The (221) surface of Nb3Sb (Pm-3n) was studied in DFT-r2SCAN, where its work function equals 3.82 eV.

Within r2SCANh, monoclinic ScBiSe₃ (P2₁/m) is found to have a calculated least direct gap of 1.93 eV, a calculated band gap with spin-orbit coupling of 1.03 eV, a density of 5.81 g/cm³ and an energy above competing phases of 26 meV/atom.